Simulation summary

With transition-state theory on optB88-vdW//r²SCAN+rVV10 (no better than guessing on published processes), we obtain for the initial uptake of (cyclopentadienyl)trimethoxohafnium with no inhibitor on bare Ru(0001) versus amorphous HfO2 with 6.7 OH per nm² (precursor at 10 Pa) (remark: r2SCAN+rVV10 missed its lab check on sticking probabilities; first steps on ideal surfaces, not a film's selectivity; one patch of a glass that a learned potential made; this approach missed its lab check on selectivity; uptake on HfO2 may be too high; uptake on Ru(0001) may be too high) a log10 uptake rate on Ru(0001) minus log10 uptake rate on HfO2 at 150 °C of 0.0, a log10 uptake rate on Ru(0001) minus log10 uptake rate on HfO2 at 250 °C of 0.0 and a log10 uptake rate on Ru(0001) minus log10 uptake rate on HfO2 at 350 °C of 0.0.